DFT results

Within PBEsol, a single Ge adatom on Al(111) (remark: not checked against measurements) is found to have an Ead, free-atom reference (negative for exothermic adsorption) of -4.019 eV.
Within PBEsol, a single Ir adatom on monolayer MoSe2 (remark: the same calculation in r2SCAN+rVV10 missed its lab check on metal adatoms) is found to have an Ead, free-atom reference (negative for exothermic adsorption) of -3.756 eV.